| Compound | Space group | Case | Theory | Remark | Result |
|---|---|---|---|---|---|
| amorphous indium gallium zinc oxide with an atomic ratio of In:Ga:Zn = 4:2:3 | - | O atom (bonded to 3 Ga and 1 Zn; 4.00 Å from the defect) at interstitial H (charge -1; as a hydroxyl; nearest metals Zn at 2.7 Å, Ga at 2.7 Å, Zn at 2.7 Å, In at 2.8 Å and In at 3.0 Å) | DFT-r2SCAN | not checked against measurements; a learned potential made the glass; metals trap two of the electrons, and in HSE06 such forms are almost never as stable as charge +1; includes a lasting rearrangement of the glass; without the cell's charged background, about 0.2 eV higher per unit of positive charge; with the core hole its sign may differ | initial-state O 1s binding energy relative to the average for oxygen in the defect-free film 0.33 eV; initial-state ΔBE(O 1s) vs. the same atom without the defect 0.11 eV |
| (0001) surface of titanium carrying 0.8 Br per nm² on the terrace | - | etch step *TiBr2 + *Br → TiBr3(g) (the Ti is an adatom, and takes Br from the terrace), 1.19 nm² cell | r²SCAN+rVV10 | not checked against measurements; other bonds change too; r2SCAN+rVV10's magnetism here may be an artefact; the open-shell product is less sure | largest cumulative energy rise from any state to a later one on the reaction and desorption pathway 5.24 eV |
| cubic Y2O3 | Ia-3 | interstitial Pd | DFT-HSE06 | - | closest palladium–oxygen distance, charge state -3 2.46 angstrom |
| Ag(111) + 1.2 I/nm² (adsorbed on the bare surface) | - | reaction I(g) → I(surface), 0.86 nm² cell | r²SCAN+rVV10 | this method missed its lab check | ΔE<sub>r</sub> averaged over coverage from 0 to this value -2.88 eV |
| β-Si<sub>3</sub>N<sub>4</sub>(0001) terminated with 6.0 NH<sub>2</sub> and 6.0 NH groups per nm² | - | reaction N-Hf(NEtMe)3* + NH3 + NH3 → N-Hf(NH2)(NEtMe)2* + HNEtMe + NH3 (co-reactant's ligand exchange; following N-H* + Hf(NEtMe)4 → N-Hf(NEtMe)3* + HNEtMe; the grafted Hf is bonded to one NH and one NH2 of the surface), 1.50 nm² cell | r²SCAN+rVV10 | this method missed its lab check on barriers | ΔE‡ (from the adsorbed state) 0.97 eV; apparent activation energy (TS relative to the separated reactants) 0.04 eV; E<sub>a</sub>,rev (from adsorbed products) 0.53 eV; max(E<sub>j</sub> − E<sub>i</sub>) over all states i and later states j of the reaction path, including the desorbed state 1.24 eV |
| low-density amorphous InGaZnO<sub>4</sub> (4.75 g/cm³) | - | O atom (bonded to 1 In, 1 Ga and 1 Zn; 2.67 Å from the defect) at an O vacancy (charge 0; the missing O was bonded to 1 In and 2 Ga; nearest metals Ga at 1.5 Å, In at 1.9 Å, Ga at 2.7 Å, Zn at 3.2 Å and Zn at 3.3 Å) | DFT-r2SCAN | not checked against measurements; a learned potential made the glass; with the core hole its sign may differ | initial-state O 1s binding energy relative to the average for oxygen in the defect-free film -0.45 eV; initial-state ΔBE(O 1s) vs. the same atom without the defect -0.16 eV |
| Cd-doped orthorhombic Pbcn HfO<sub>2</sub> with 3.12% of cation sites doped and charge-compensating O vacancies on 1.56% of O sites | - | stress-free, one quasi-random Hf31CdO63 cell | HSE06 on r²SCAN+rVV10 geometries | not checked against measurements | total energy relative to the ferroelectric orthorhombic phase (Pca21) 17.1 meV per formula unit |
| B-doped Si<sub>3</sub>Ge (P-4m2, 1.56% of Ge sites substituted, 1.9×10²⁰ cm⁻³) | - | ordered alloy, periodic array of neutral dopants, at the undoped r2SCAN lattice, no spin-orbit coupling | LAK on r²SCAN geometries | not checked against measurements | E<sub>V</sub> − E<sub>F</sub> 0.118 eV; Fermi level position below the conduction band minimum 1.046 eV |
| adsorbed C<sub>2</sub>H<sub>2</sub> on Rh(211) | - | - | RPBE//rev-vdW-DF2 | the same calculation in rev-vdW-DF2 missed its lab check on binding energies | G<sub>ads</sub> (harmonic), 10 Pa, 200 °C -1.00 eV; G<sub>ads</sub> (harmonic), 10 Pa, 300 °C -0.74 eV; G<sub>ads</sub> (harmonic), 10 Pa, 400 °C -0.48 eV |
| potassium–lanthanum neutral-atom pair in isolation | - | lowest electronic state found, relative to the separate atoms | scalar-relativistic ωB97M-V | not checked against measurements | E<sub>int</sub> at R = 1.2 Å 85.19 eV; E<sub>int</sub> at R = 1.3 Å 60.34 eV; E<sub>int</sub> at R = 1.4 Å 43.24 eV; E<sub>int</sub> at R = 1.5 Å 31.09 eV; E<sub>int</sub> at R = 1.6 Å 22.56 eV; E<sub>int</sub> at R = 1.8 Å 11.92 eV |
| coincidence interface of C54 TiSi2(001) with Ti-terminated TiN(111) | - | matched at 7:19 surface cells, rotated by 4.2°, TiN strained by -3.1% and -3.6%, with a the shortest axis and c the longest | RPBE | not checked against measurements; an idealized interface; the partner is strained, as a thick film wouldn't be; the interface was relaxed in a higher electronic state; its electronic or magnetic state is unsure | W<sub>sep</sub> for cleavage within the TiSi<sub>2</sub>, interfacial TiSi<sub>2</sub> layer left on the interface 2.55 J m⁻² |
| tetragonal (P42/nmc) ZrO2 with Gd on 6.25% of the cation sites and compensating vacancies on 1.56% of the O sites | - | clamped to the polar phase's (111) plane at -1% biaxial strain, in its own lowest orientation, one quasi-random Zr30Gd2O63 cell | DFT (LDA) | the same calculation in r2SCAN+rVV10 missed its lab check | mean static dielectric constant at fixed strain 35.8; strain-clamped static relative permittivity normal to the film, c axis at about 55° to the normal 37.8; smallest principal component of the clamped static dielectric tensor 23.9; intermediate principal component of the static permittivity tensor (clamped) 37.1; highest principal component of the static clamped-strain permittivity 46.4 |
| Nb<sub>2</sub>La<sub>3</sub>N<sub>6</sub> | I4/mmm, no. 139 | r2SCAN structure | r²SCAN + Boltzmann transport with a constant mean free path | this method missed its lab check; so anisotropic that a polycrystal's value can lie far from the mean; numerically unsure, as it hardly conducts in one direction | apparent carrier conc. n<sub>Hall</sub> at 295 K (from magnitude of avg. R<sub>H</sub>) 0.306 ×10²² cm⁻³ |
| 3C-SiC | F-43m | B on Si's site next to O on C's site, in its lowest form at each charge | DFT-r2SCAN | not checked against measurements | defect relaxation volume in charge state +1 at E<sub>F</sub> = E<sub>VBM</sub> -6.5 Å^3; relaxation volume for q = +1, E<sub>F</sub> at the CBM -7.0 Å^3; change in formation energy per unit tensile biaxial strain in the (001) plane for charge state +1 with the Fermi level at the valence band maximum 125 meV/%; rate of change of the formation energy with uniaxial-stress tensile strain along [110], q = +1, Fermi energy at the valence band edge, lowest value over orientations 6 meV/%; max. dE_f/dε over orientations (uniaxial stress ∥ [110], tensile ε > 0, q = +1, E<sub>F</sub> = E<sub>VBM</sub>) 126 meV/% |
| diamond-cubic Ge | Fd-3m | Ag on Ge's site, net spin 1 μB at charge 0 and 2 μB at charge -1 | DD-r²SCAN | the spin is unsure; such values missed their lab check | relaxation energy in charge state 0, from the equilibrium geometry of charge state -1 0.05 eV; Huang–Rhys S of the final charge state 0 after a vertical transition at the geometry of charge state -1 5.1; effective mode energy in charge state 0, one-dimensional 0/-1 configuration coordinate 9 meV; relaxation energy in charge state -1, from the equilibrium geometry of charge state 0 0.05 eV; Huang–Rhys S of the final charge state -1 after a vertical transition at the geometry of charge state 0 8.1; effective mode energy in charge state -1, one-dimensional 0/-1 configuration coordinate 7 meV |
| hydroxylated m-HfO<sub>2</sub>(-111) surface (OH coverage: 2.3 nm⁻² terminal, 2.3 nm⁻² bridging) | - | band of the bend of OH bonded to Hf (one mode per cell) at the reacting site before the step OH* + EtSH → SEt* + H2O, 1.3 nm² cell | r²SCAN+rVV10 | such values missed their lab check in r2SCAN+rVV10 | harmonic vibrational frequency 690 cm⁻¹ |